{"formula": "Ag2ReF6", "sg": "P-3m1", "xc": "DFT-r2SCAN", "conduction-band effective mass [mₑ]": 0.50}